Compound	Case	Method	Remark	Result
Cl-covered Mo(110) at a coverage of 7.2 Cl atoms/nm², starting from the clean surface	removal of one surface atom as Mo(g), surface area of 0.84 nm² per cell	r2SCAN+rVV10	not checked against measurements; an upper bound	lowest removal energy found among the sites, with any ligands supplied by the surface 6.86 eV
bare RuO2(110)	etch step HBr(g) → Br (on 1 Ru) + H (on 1 O) (HBr splitting its H-Br bond, starting over Ru and O), 1.18 nm² cell	RPBE//r2SCAN+rVV10	not checked against measurements; its electronic state is in doubt; r2SCAN+rVV10's magnetism here may be an artefact	reaction energy from the separated reactants to the product -1.48 eV
free pair of neutral vanadium and rubidium atoms	most stable electronic state found	scalar-relativistic r2SCAN	-	energy difference ΔE between the second-lowest and lowest electronic configurations found at a separation of 1.8 Å 0.27 eV; energy difference ΔE between the second-lowest and lowest electronic configurations found at a separation of 2 Å 0.04 eV; energy difference ΔE between the second-lowest and lowest electronic configurations found at a separation of 2.2 Å 0.22 eV; energy difference ΔE between the second-lowest and lowest electronic configurations found at a separation of 2.4 Å 0.04 eV; energy difference ΔE between the second-lowest and lowest electronic configurations found at a separation of 2.6 Å 0.16 eV; energy difference ΔE between the second-lowest and lowest electronic configurations found at a separation of 2.8 Å 0.23 eV
the aqueous cleavage of the Si-C bond of Si(OH)3-CH=CH2 (a cluster model of a low-k film, as made or after a plasma) by water	3 further explicit waters, in pure water, direct path with no adduct	DLPNO-CCSD(T)/CBS//B3LYP-D4 plus ωB97M-V/SMD solvation	this method missed its lab check	ΔG(separated reactants → reactant complex) at 25 °C 17.1 kJ mol⁻¹; Gibbs energy of the transition state relative to the separated reactants (Si-O forms, Si-C breaks and 4 H transfers, 25 °C) 178.8 kJ/mol; relative Gibbs energy of the post-reaction complex (25 °C, separated reactants as zero) -76.2 kJ mol⁻¹
diamond cubic elemental silicon	Se substitutional (Se_Si), charge +1, spin 1/2, about Td symmetry, nucleus: Si with 4 Si at 2.36 Å, 5.92 Å from the atom with the most spin, mean of 24 alike	PBEsol on HSE06 geometries	-	net spin within the atom's Voronoi cell 0.002 electrons
O vacancy near the interface of a SiO2 layer on top of Si3N4	interface 1, depth 5.1 Å into a-SiO2, 2 silicon neighbors	HSE06	one site in one model; includes a wider rearrangement of the stack; not converged with the cell's size; this method missed its lab check	ε(+2/0) − E_VBM, a-Si3N4 1.01 eV; conduction band minimum of amorphous Si3N4 minus the (+2/0) charge transition level 3.44 eV; ε(+2/0) − E_VBM, a-SiO2 3.40 eV; conduction band minimum of amorphous SiO2 minus the (+2/0) charge transition level 4.07 eV
a free-standing (-201) film of 10 cation layers cut from θ (C2/m) Al2O3	indexed on a 11.8 × 2.9 × 5.6 Å cell, bare	r2SCAN on r2SCAN+rVV10 geometries	not checked against measurements	surface energy per unit area (mean of both faces) 1.43 J m⁻²; energy relative to the bulk α (corundum, R-3c) phase 237.6 meV per cation; energy of the crystal that it was cut from relative to the bulk α (corundum, R-3c) phase 54.6 meV per cation; absolute electrostatic potential energy difference between the vacuum regions on either side of the slab 0.00 eV
180°-twisted heterobilayer of PtS2 atop HfS2 with the stacking sequence AbC AcB	stacking sequence read from the bottom up, capital letters denote anions, lattice-matched by strain	rev-vdW-DF2	not checked against measurements	potential step (top vacuum minus bottom vacuum) -58.1 mV; interlayer shear mode frequency in the rigid-layer approximation 16.2 cm⁻¹; wavenumber of the rigid-layer breathing mode 31.9 cm⁻¹
N dangling bond (backed by three Ga) with added H near the interface of Al2SiO5 on GaN(0001)	1.2 Å deep in GaN, interface 2, N-face (000-1) GaN/Al2SiO5	HSE06	one site in one model; this method missed its lab check	isotropic N-14 hyperfine coupling constant of the atom with the largest spin density, charge state +1 36.0 MHz
amorphous SiO2 film surface with an areal OH density of 4.1/nm²	isopropoxodimethylaluminium adsorbed on a full inhibitor layer of acetic acid (bound by AcOH + OH* → C2H3O2* + H2O; 3.4 per nm²), less one molecule per cell,, 1.45 nm² supercell, gas pressure 10 Pa	transition-state theory on HSE06-D3(BJ)//r2SCAN+rVV10	not checked against measurements; one patch of a glass that a learned potential made; the slab has a lower form; with estimated vibrations	log₁₀ of the equilibrium fractional surface coverage of the undissociated molecule at 250 °C, reactions excluded -3.0
the reaction Ru(CH2CHCHCH2)(PhEt)* + O* → Ru(cyclo[C(CHCH3)CHCHCHCHCH])(CH2CHCHCH2)* + OH* on Ru(0001)	PhEt: ethylbenzene	harmonic transition-state theory on r2SCAN+rVV10//rev-vdW-DF2	the same calculation in rev-vdW-DF2 missed its lab check on barriers; the barrier may be too low, as DFT didn't follow the whole path	log10 k_fwd (s⁻¹ per site, unit coverages) at 200 °C -4.6; log10 k_fwd (s⁻¹ per site, unit coverages) at 300 °C -1.5; log10 k_fwd (s⁻¹ per site, unit coverages) at 400 °C 0.7; log10 of the reverse reaction rate per site in s⁻¹ at unit coverages and 300 °C -7.6
gas-phase reaction SePh2 → SePh + Ph	-	a collision-limit estimate on ωB97M-V//PBE0-D3(BJ)	not checked against measurements	upper bound on log10(k∞/s⁻¹) at 200 °C -14.4; upper bound on log10(k∞/s⁻¹) at 300 °C -8.5; upper bound on log10(k∞/s⁻¹) at 400 °C -4.3
wet-etch step in which HF and H3O⁺ in water jointly break the Si-O bond of the SiO2 cluster model Si(OH)3-OSi(OH)F2	with 3 extra water molecules treated explicitly, 1 mol L⁻¹ preassembled etchant, via an associative pathway	ωB97M-V/C-PCM//B3LYP-D4	this method missed its lab check	ΔG‡ at 25 °C (maximum rise in G from the reactants or any prior minimum) 70.0 kJ mol⁻¹; decadic logarithm of the Eyring–Polanyi rate per bond in s⁻¹ at 25 °C with the pre-formed etchant complex at 1 mol dm⁻³ 0.5
dissociative electron attachment to gas-phase MoH2 yielding MoH⁻ + H	-	B2GP-PLYP-D3(BJ)//ωB97X-D3(BJ)	not checked against measurements; a ground state's spin is unsure; spin-contaminated	thermochemical threshold Eth(0 K) 1.93 eV
isolated Ir adatom on two pseudomorphic Pt layers grown on Ir(111)	-	transition-state theory on RPBE with r2SCAN+rVV10's prefactor	not checked against measurements; functionals disagree on its spin; the added element's arrangement is assumed	adatom hop rate per path along the easy diffusion direction at 25 °C 4.1e+08 s⁻¹; adatom hop rate per path along the easy diffusion direction at 100 °C 2.1e+09 s⁻¹; adatom hop rate per path along the easy diffusion direction at 250 °C 1.4e+10 s⁻¹; adatom hop rate per path along the easy diffusion direction at 400 °C 3.9e+10 s⁻¹
the gas-phase reaction AlCl2(NEt2) → AlCl(NEt2) + Cl	-	a collision-limit estimate on r2SCAN-D4//PBE0-D3(BJ)	not checked against measurements	upper bound on log10(k∞/s⁻¹) at 200 °C -36.1; upper bound on log10(k∞/s⁻¹) at 300 °C -26.8; upper bound on log10(k∞/s⁻¹) at 400 °C -20.2